ωB97M-V/SMD//B3LYP-D4 run on first intermediate in the aqueous cleavage of the Si-N bond of Si(NHSiH3)2(NH2)-NH2 (a cluster model of silicon nitride) by HO2⁻ (keeping its O-O bond), 3 further explicit waters, etchant at 1 mol/L, associative path; at this point: adduct finished: Si–N(leaving group) Wiberg bond index = 0.72, central Si atomic charge (IAO) = 1.68 e, IAO charge q(N) of the leaving atom = -0.99 e, Wiberg index of the Si–O bond just formed = 0.37
ωB97M-V/SMD//B3LYP-D4 run on third transition state in the aqueous cleavage of the Si-N bond of Si(NH2)(OH)2-NH2 (a cluster model of silicon nitride) by OH⁻ with N(CH3)4⁺, 3 further explicit waters, etchant at 1 mol/L, its parts already together, associative path; at this point: Si-N breaks and H transfer finished: Si–N(leaving group) Wiberg bond index = 0.17, central Si atomic charge (IAO) = 1.83 e, IAO charge q(N) of the leaving atom = -0.81 e
ωB97M-V/SMD//B3LYP-D4 run on fourth intermediate in the aqueous cleavage of the Si-N bond of Si(NH2)2(OH)-N(SiH3)2 (a cluster model of silicon nitride) by two HF, 3 further explicit waters, etchant at 1 mol/L, its parts already together, associative path; at this point: adduct finished: Si–N(leaving group) Wiberg bond index = 0.47, central Si atomic charge (IAO) = 1.84 e, IAO charge q(N) of the leaving atom = -1.13 e
ωB97M-V/SMD//B3LYP-D4 run on sixth transition state in the aqueous cleavage of the Si-N bond of Si(OSiH3)2(NH2)-NHSiH3 (a cluster model of silicon oxynitride) by F⁻ with NH4⁺, 3 further explicit waters, etchant at 1 mol/L, its parts already together, associative path; at this point: Si-N breaks finished: Si–N(leaving group) Wiberg bond index = 0.09, central Si atomic charge (IAO) = 1.86 e, IAO charge q(N) of the leaving atom = -1.00 e
ωB97M-V/SMD//B3LYP-D4 run on transition state 3 for the F⁻-mediated scission of the Si–N bond in SiF3–NHSi(CH3)3 (model cluster for SiCN) in water, 3 further explicit waters, etchant at 1 mol/L, associative path; at this point: 2 H transfers finished: Si–N(leaving group) Wiberg bond index = 0.57, central Si atomic charge (IAO) = 1.95 e, IAO charge q(N) of the leaving atom = -1.06 e
ωB97M-V/SMD//B3LYP-D4 run on the first transition state in the aqueous cleavage of the Si-N bond of Si(CH3)(NH2)2-NHSiH3 (a cluster model of SiCN) by water (helped by NH3), 3 further explicit waters, etchant at 1 mol/L, associative path; at this point: Si-O forms and H transfer finished: Si–N(leaving group) Wiberg bond index = 0.75, central Si atomic charge (IAO) = 1.64 e, IAO charge q(N) of the leaving atom = -1.17 e, WBI(Si–O, forming) = 0.32
ωB97M-V/SMD//B3LYP-D4 run on second transition state in the aqueous cleavage of the Si-N bond of SiH(OH)2-NHSiH3 (a cluster model of silicon nitride) by F⁻ with NH4⁺, 3 further explicit waters, etchant at 1 mol/L, its parts already together, associative path; at this point: H transfer finished: Si–N(leaving group) Wiberg bond index = 0.49, central Si atomic charge (IAO) = 1.63 e, IAO charge q(N) of the leaving atom = -1.06 e
ωB97M-V/SMD//B3LYP-D4 run on second transition state (TS2) for breaking the Si-N bond of the Si3N4 model cluster SiF3-NHSiH3 with HF2⁻(aq), 2 further explicit waters, etchant at 1 mol/L, associative path; at this point: H transfer finished: Si–N(leaving group) Wiberg bond index = 0.61, central Si atomic charge (IAO) = 2.04 e, IAO charge q(N) of the leaving atom = -1.07 e
ωB97M-V/SMD//B3LYP-D4 run on first intermediate in the aqueous cleavage of the Si-N bond of Si(SiH3)2(NH2)-NHSiH3 (a cluster model of silicon-rich nitride) by HF with H3O⁺, 3 further explicit waters, etchant at 1 mol/L, its parts already together, associative path; at this point: adduct finished: Si–N(leaving group) Wiberg bond index = 0.76, central Si atomic charge (IAO) = 0.97 e, IAO charge q(N) of the leaving atom = -1.14 e, Wiberg index of the Si–F bond just formed = 0.40
ωB97M-V/SMD//B3LYP-D4 run on fourth transition state (TS4) of water attack, assisted by NH3, on the Si-N bond of the silicon nitride model cluster Si(NH2)(OH)2-N(SiH3)2 in aqueous solution, 3 further explicit waters, etchant at 1 mol/L, associative path; at this point: Si-N breaks and H transfer finished: Si–N(leaving group) Wiberg bond index = 0.37, central Si atomic charge (IAO) = 1.81 e, IAO charge q(N) of the leaving atom = -1.10 e
ωB97M-V/SMD//B3LYP-D4 run on third transition state in the aqueous cleavage of the Si-N bond of Si(OSiH3)2(NH2)-NHSiH3 (a cluster model of silicon oxynitride) by H2PO4⁻, 3 further explicit waters, etchant at 1 mol/L, associative path; at this point: Si-N breaks finished: Si–N(leaving group) Wiberg bond index = 0.15, central Si atomic charge (IAO) = 1.89 e, IAO charge q(N) of the leaving atom = -0.99 e
ωB97M-V/SMD//B3LYP-D4 run on fifth transition state in the aqueous cleavage of the Si-N bond of Si(NH2)2(OH)-N(SiH3)2 (a cluster model of silicon nitride) by HF with H3PO4, 3 further explicit waters, etchant at 1 mol/L, its parts already together, associative path; at this point: Si-O forms finished: Si–N(leaving group) Wiberg bond index = 0.69, central Si atomic charge (IAO) = 1.82 e, IAO charge q(N) of the leaving atom = -1.34 e, WBI(Si–O, forming) = 0.11